Crystal, Symmetry, Case, Theory, Remark, Result
"wz-GaN:Ca,Ge with 25% Ca and 25% Ge as percentages of all cation sites", -, "zero stress, one Ga24Ca12Ge12N48 special quasirandom structure (SQS)", r²SCAN+rVV10, not checked against measurements, "ε11^S (static, ⊥ c) 11.68; ε33^S (static) 12.10"
low-density amorphous InGaZnO4 (5.53 g/cm³), -, "Zn atom (bonded to 4 O at 1.92 to 1.99 Å), quenched structure 1, no defects", r2SCAN, such values missed their lab check; a learned potential made the glass, ⁶⁷Zn quadrupole coupling C_Q (eQV_zz/h) 25.7 MHz; EFG asymmetry parameter η 0.04
otherwise H-passivated Si(001)-2×1 surface, -, "reaction F* + H* → HF(g) (recombinative desorption) at the two atoms of one dimer (Ge-F and Ge-H), 2.36 nm² supercell", transition-state theory on HSE06-D3(BJ)//r²SCAN+rVV10, r2SCAN+rVV10 missed its lab check on barriers, log10[k(400 °C)/s⁻¹] -0.4; log10[k(600 °C)/s⁻¹] 2.7; log10[k(800 °C)/s⁻¹] 4.7; log10[k(1000 °C)/s⁻¹] 6.0
oxygen vacancy in amorphous In–Ga–Zn–O (In:Ga:Zn = 1:4:1), -, "174-atom supercell, sample 1", r²SCAN + transition-state theory, a learned potential made the glass; not checked against measurements; corrected for the glass's own relaxation; a lower path may be missing, "log₁₀ D_eff (cm² s⁻¹) at 100 °C, accounting for trapping in charge state 0, with the Fermi level at the conduction-band minimum -30.7; log₁₀ D_eff (cm² s⁻¹) at 200 °C, accounting for trapping in charge state 0, with the Fermi level at the conduction-band minimum -24.9; log₁₀ D_eff (cm² s⁻¹) at 300 °C, accounting for trapping in charge state 0, with the Fermi level at the conduction-band minimum -21.1; log₁₀ D_eff (cm² s⁻¹) at 400 °C, accounting for trapping in charge state 0, with the Fermi level at the conduction-band minimum -18.5"
gas-phase dissociative electron attachment e⁻ + MoO2Et → MoO2⁻ + C2H5, -, -, PBE0-D3(BJ)//ωB97X-D3(BJ), not checked against measurements, thermochemical threshold at 0 K 1.01 eV
pristine W(110), -, "O atom (bonded to N, and to W of the surface) of intact adsorbed NO, coverage 0.88 × 10¹⁴ cm⁻²", RPBE ΔSCF on r²SCAN+rVV10 geometries, "not checked against measurements; at best metastable, as a reacted form is lower", "ΔBE(O 1s) vs. O bonded to 2 H in gas-phase H2O, after adding the work function Φ of the adsorbate-free surface -4.39 eV"
the reaction CCHCO* → CHC* + CO* on Ru(0001), -, -, r²SCAN+rVV10//rev-vdW-DF2, not checked against measurements, ΔrE for separately adsorbed species -0.59 eV
α-cristobalite SiO2(101) with 4.9 Si-CH3 per nm², -, "etch step (*O)3Si(CH3) + HCl(g) → (*O)3SiCl + CH4(g) (HCl replacing CH3), cell area 1.63 nm²", HSE06-D3(BJ)//r²SCAN+rVV10, -, "E_LUMO − E_vac of the slab (after the step, any gaseous product desorbed) -0.83 eV"
the reactant complex of the gas-phase oxygen transfer MoCl4 + N2O → MoOCl4 + N2, -, triplet, ωB97X-D3(BJ), -, "S − ΣS(free reactants) at 298 K, 1 bar -126.1 J/(mol K); Hirshfeld charge of the first reactant fragment -0.12 e; summed atomic spin populations Σρ_spin of the reactant 1 fragment 1.99"
clean bixbyite Y2O3(111) surface, -, "surface Y atom (bonded to 5 O, and to Cl of the adsorbate; 0.8 Å below the adsorbate-free surface's top heavy atom; one of 3 alike) beside reacted MoO2Cl2 (split into ClMoO2 (on O and Y) and Cl (on Y)), coverage 0.52 × 10¹⁴ cm⁻²", r²SCAN ΔSCF on r²SCAN+rVV10 geometries, "its lab check passed, but had no case like this; its calibration, in a metal, may not carry over; other products may be lower; less sure for a transition metal in a compound", "EB(Y 3d5/2) (adsorbate-free surface E_vac = 0, calibrated to one experimental line) 160.91 eV"
clean β-Si3N4(0001) slab, -, "surface N atom (bonded to 2 Si, and to Al of the adsorbate; 0.3 Å below the adsorbate-free surface's top heavy atom) beside intact adsorbed AlCl3, coverage 0.67 × 10¹⁴ cm⁻²", HSE06 ΔSCF on r²SCAN+rVV10 geometries, "its lab check passed, but had no case like this; the surface is metastable, as it has a lower form; at best metastable, as a reacted form is lower", "EB(N 1s) (adsorbate-free surface E_vac = 0, calibrated to one experimental line) 402.98 eV; EB(N 1s) − EB(substrate N 1s) 0.32 eV"
MgO, Fm-3m, "Au on Mg's site, in its lowest form at each charge", DD-r²SCAN, the supercell may bias an open shell's anisotropy; not checked against measurements, lowest eigenvalue of the elastic dipole tensor in charge state 0 (positive for lattice expansion) 7.7 eV; second-largest principal component of the elastic dipole tensor for charge state 0 (positive if the defect expands the lattice) 7.7 eV; largest principal value of the elastic dipole tensor in charge state 0 (positive for lattice expansion) 18.6 eV
surface reaction CCHCH2CHCCHCH2CO* + O* ⟶ CCHCH2CHCCCH2CO* + OH* on the Ir(111) slab, -, -, rev-vdW-DF2, "the barrier may be too low, as DFT didn't follow the whole path", "length of the breaking C-H bond in the transition state 1.44 Å; length of the forming H-O bond in the transition state 1.14 Å; absolute value of the transition-state imaginary frequency, frozen slab 870 1/cm; Bader charge on the adsorbate in the transition state (net) -1.23 e; ZPE(TS) − ZPE(reactant state) -0.16 eV"
anatase TiO2, -, "missing Ti atom (v_Ti), lowest-energy configuration for each charge state", r2SCAN, a doubtful state; not checked against measurements, defect relaxation volume for q = 0 6.3 Å³
Al3Ru2, I4/mmm, "fluorine trapped by the aluminum vacancy, energetically preferred Al site, 4 Al and 1 Ru in the coordination shell of F", r2SCAN, -, "F vibrational energy ħω (lowest of three modes, frozen host lattice) 18 meV; second-lowest of the three local vibrational mode energies of F (host atoms fixed) 23 meV; highest of the three localised-mode energies of fluorine (frozen host) 37 meV"
elementary step Ta(NH)Br(ad) → TaBr(ad) + NH(ad) on ε-TaN(10-11) terminated by N atoms, -, -, harmonic transition-state theory on RPBE//rev-vdW-DF2, the saddle has no imaginary mode on a rigid slab, "200 °C forward rate constant, log10(k/s⁻¹) 2.7; 300 °C forward rate constant, log10(k/s⁻¹) 4.5; 400 °C forward rate constant, log10(k/s⁻¹) 5.7; 300 °C reverse rate constant per site at unit coverages, log10(k/s⁻¹) 7.4"
bare Mo(110) surface, -, "bis(ethylcyclopentadienyl)ruthenium adsorbed on a full inhibitor layer of butanal (bound by butanal → C4H7O* + ½ H2; 5.9 per nm²), less one molecule per cell,, surface cell area 1.54 nm²", rev-vdW-DF2//r²SCAN+rVV10, not checked against measurements, non-dissociative adsorption energy (negative if bound) -0.61 eV
gaseous Ir(acac)⁺, -, "doublet, cation of: (acetylacetonato)iridium", ωB97X-D3(BJ), -, distance from central Ir to ligand O 1.914 Å; angle subtended at Ir by two O atoms 100 °
a-Al2O3 slab with 7.2 surface OH per nm², -, "dichlorodimethylsilane adsorbed, surface cell area 1.11 nm²", r²SCAN+rVV10, one patch of a glass that a learned potential made; the slab has a lower form, "difference in cell dipole moment, after minus before adsorption (positive if its positive end points outward) -0.31 e Å; zero-point energy (ZPE) contribution to the adsorption energy 0.05 eV; ΔS_ads^harm at 250 °C, 1 bar -186 J/(mol K)"
hydroxylated (-111) face of monoclinic-phase HfO2 bearing 2.3 terminal and 2.3 bridging OH groups per square nanometer, -, "C atom (bonded to 3 H and C) of intact adsorbed SiMe3(OEt), coverage 0.76 × 10¹⁴ cm⁻²", PBEsol ΔSCF on r²SCAN+rVV10 geometries, not checked against measurements, core-level C 1s binding-energy shift (relative to C bonded to 3 H and C in gaseous SiMe3(OEt)) -0.31 eV
a-In–Ga–Zn–O with cation ratio In:Ga:Zn = 3:1:1, -, "O atom (bonded to 1 In and 3 Zn at 1.94 to 2.12 Å), quenched structure 3, no defects", LAK on r²SCAN geometries, such values missed their lab check; a learned potential made the glass, ¹⁷O quadrupolar coupling constant C_Q 2.94 MHz
amorphous In-Ga-Zn oxide (In:Ga:Zn = 4:2:3), -, "In atom (bonded to 4 O and 2 H; to 5 O without the defect; 1.89 Å from the defect) at an O vacancy holding two H (charge 0; as two H on metals; the missing O was bonded to 3 In; nearest metals In at 1.9 Å, In at 2.2 Å, In at 2.3 Å, Zn at 2.9 Å and Zn at 3.2 Å)", LAK on r²SCAN geometries, "such values missed their lab check, which had only other elements; a learned potential made the glass", ¹¹⁵In C_Q -262 MHz
interstitial N at the Σ11 (113)[1-10] symmetric tilt grain boundary in L12 Al3Sc, -, "best interstitial site found, one segregated atom per 1.11 nm² of boundary plane", r2SCAN, not checked against measurements, E_seg relative to a bulk Al3Sc interstitial site (negative = bound) -0.69 eV
gas-phase ion-pair formation e⁻ + ZnMe(nBu) → Zn(nBu)⁺ + CH3⁻ + e⁻, -, -, B2GP-PLYP-D3(BJ)//ωB97X-D3(BJ), not checked against measurements, thermochemical threshold at 0 K 9.82 eV
atomic H adsorbed on Al/Ni-terminated NiAl(110) precovered with 1.8 Ni(Cp) per nm², -, 1.64 nm² cell, optB88-vdW//rev-vdW-DF2, the same calculation in rev-vdW-DF2 missed its lab check on clean surfaces, formation energy with H2(g) as the reference state -0.35 eV
"free-standing Hf0.5Zr0.5O2 slab (parent phase: monoclinic P21/c, orientation: (001), cation layers: 2)", -, "Hf/Zr in alternate layers, double-sided adsorption, 2 H2O per side, cell area 27 Å²", HSE06 on r²SCAN+rVV10 geometries, not checked against measurements, ΔE vs. bulk m-phase (P21/c) and free H2O at 0 K 38.0 meV per cation; energy of the parent bulk crystal relative to the bulk monoclinic (P21/c) phase 0.1 meV per cation
(111) surface of TiN with a full oxygen overlayer where the next nitrogen layer would lie and hydrogen on every third oxygen atom, -, "F atom (bonded to Mo; F-Mo 1.84 Å) of intact adsorbed MoF6, coverage 1.08 × 10¹⁴ cm⁻²", RPBE ΔSCF on r²SCAN+rVV10 geometries, "its lab check passed, but had no case like this; an idealized termination; may be in another magnetic state; a bond of the surface opens", "F 1s binding energy (referenced to the Fermi level, calibrated to one measured line) 684.23 eV"
gaseous Me2S2, -, name: dimethyl disulfide, ωB97M-V//ωB97X-D3(BJ), -, ionization energy without geometry relaxation 8.88 eV; adiabatic ionization energy (AIE) 7.99 eV; EA (adiabatic) 0.08 eV
isolated neutral S–Mo diatomic system, -, "lowest-energy electronic solution found, head-on encounter, energy as ECM", scalar-relativistic MP2, not checked against measurements, distance of closest approach r0 at E = 3000 eV 0.3671 Å
Ni2AuSn4, R-3m, r2SCAN structure, PBEsol + Boltzmann transport with a constant mean free path, not checked against measurements, "orbital contribution to the transverse MR ratio (3-axis avg., B·λ = 100 T·nm) 1.9 %; orbital contribution to the transverse MR ratio (3-axis avg., B·λ = 1000 T·nm) 50 %; orbital Δρ∥/ρ0 averaged over three axes at Bℓ = 100 T·nm 1.2 %; orbital Δρ∥/ρ0 averaged over three axes at Bℓ = 1000 T·nm 27 %"
gaseous IrCp(py)⁺, -, "doublet, rearranged, cation of: (cyclopentadienyl)(pyridine)iridium", ωB97X-D3(BJ), -, Ir partial atomic charge (Hirshfeld) 0.26 e; Ir Hirshfeld spin population 0.41
amorphous In-Ga-Zn oxide (In:Ga:Zn = 1:3:2), -, "O atom (bonded to 3 Ga and 1 Zn; 2.52 Å from the defect) at an O vacancy holding one H (charge +1; as H on metal; the missing O was bonded to 3 Ga and 1 Zn; nearest metals Ga at 1.8 Å, Ga at 2.2 Å, Ga at 2.3 Å, Zn at 2.3 Å and Ga at 2.9 Å)", r2SCAN, such values missed their lab check; a learned potential made the glass, ¹⁷O quadrupolar coupling constant C_Q -2.83 MHz; EFG asymmetry parameter η 0.75